| Formula | Space group | Case | Functional | Result | experiment |
|---|---|---|---|---|---|
| AgCuAl | P-6m2 | - | PBEsol | lowest ω_opt(Γ) (< 0 if imaginary) -55.64 cm⁻¹ | - |
| LiTcF6 | Fm-3m | - | AM05 | lowest ω_opt(Γ) (< 0 if imaginary) -49.77 cm⁻¹ | - |
| Ni2GeO4 | Fd-3m | at 8 GPa | HSE12s | lowest ω_opt(Γ) (< 0 if imaginary) 177.8 cm⁻¹ | - |
| W2TiSi2C5 | #156 | - | HSE06 | calculated bandgap 0.00 eV | - |
| Cd2HgBeS4 | Pmm2 | - | PET-OMat-S (machine-learned potential) | ΔHf -0.56 eV per atom | - |
| Ta2WNi | #123 | - | PBEsol | volume per atom 15.4 Å3/atom | - |
| BeHgS2 | #8 | - | MACE-MPA-0 (machine-learned potential) | lowest ω_opt(Γ) (< 0 if imaginary) 25.77 cm⁻¹ | - |
| LiSr2CuO4 | #123 | - | HSE06 | lowest ω_opt(Γ) (< 0 if imaginary) 106.4 cm⁻¹ | - |
| MgGa2Al2 | I4/mmm | - | MACE-MPA-0 (machine-learned potential) | Voigt–Reuss–Hill shear modulus 11.93 GPa; VRH Young's modulus 33.60 GPa; C11 79.43 GPa; C12 48.96 GPa; C13 46.60 GPa; C33 117.4 GPa | - |
| VIr3 | #221 | - | OFR2 | near-Fermi-level density of states (DOS, window half-width ≈ 0.2 eV) 0.519 states/eV per atom; Fermi velocity averaged over the Fermi surface 4.945 10⁵ m/s | - |
| Sc2In3YN6 | #12 | - | mBEEF | calculated minimum direct band gap 2.739 eV | - |
| TiTaCd2 | P4/mmm | - | PBEsol+SOC | near-Fermi-level density of states (DOS, window half-width ≈ 0.2 eV) 0.899 states/eV per atom; largest local magnetic moment (spin contribution) 0.685 μB; maximum absolute site-resolved orbital moment m_orb 0.012 μB | - |
| Nb4GeSiN2 | #187 | - | WC | near-Fermi-level density of states (DOS, window half-width ≈ 0.2 eV) 0.479 states/eV per atom | - |
| Mg3CdO4 | #156 | - | r2SCAN | electron effective mass m* 0.39 m₀ | - |
| In2GaPSb2 | P-4m2 | on the lattice of In2GaAsSb2 | HSE06 | calculated bandgap 0.18 eV | - |
| Mg5TiSn2 | #21 | using the Mg5TiAl2 cell parameters | HSE06 | near-Fermi-level density of states (DOS, window half-width ≈ 0.2 eV) 0.356 states/eV per atom; spin polarization near the Fermi level -8.19 %; largest local magnetic moment (spin contribution) 1.458 μB | - |
| Cd2ZnTe3 | #156 | - | PBEsol | volume per atom 32.0 Å3/atom | - |
| Pt2Mo-type VNi2 | Immm | +0.8% biaxial strain in the (010) plane | MACE-MPA-0 (machine-learned potential) | lowest ω_opt(Γ) (< 0 if imaginary) 146.4 cm⁻¹ | - |
| Mg3N2 | #194 | (0001) plane strained biaxially by -0.75% | PBEsol | E_strained − E_unstrained 1.255 meV atom⁻¹; ⟨σ∥⟩ (tension positive) -2.165 GPa | - |
| ZrTiN2 | #123 | - | r2SCAN | near-Fermi-level density of states (DOS, window half-width ≈ 0.2 eV) 0.420 states/eV per atom; Fermi velocity averaged over the Fermi surface 7.221 10⁵ m/s; directionally averaged bare plasma frequency 7.754 eV; unscreened plasma energy in the basal plane 7.735 eV; ħω_p,c 7.793 eV; directionally averaged resistivity–mean free path product 6.444 10⁻¹⁶ Ω m² | - |
| La2Hf2O7 | C2/m | - | RS-DDH | calculated bandgap 6.51 eV | La2Hf2O7 (amorphous): optical gap 5.45 eV (film, indirect, annealed at 900 C, transmittance Tauc plot) |
| Pd5PtAg2 | #10 | - | EAM (force field) | Voigt–Reuss–Hill shear modulus 46.51 GPa; VRH Young's modulus 127.6 GPa; maximum zone-centre phonon frequency ω_max of the modelled cell 212.1 cm⁻¹; Pt3Ag–Pd3Ag mixing energy (R-3m endmembers as reference) -4.745 meV atom⁻¹; νH 0.372; longitudinal sound speed in the polycrystalline material 4.205 km/s | - |
| L10 MnPd | - | (001) plane strained biaxially by +1% | LDA | net spin moment 0.00 μ_B/atom | - |
| MgZn2In2O6 | #160 | (11-20) plane strained biaxially by -1% | HSE06 | calculated bandgap 2.60 eV | - |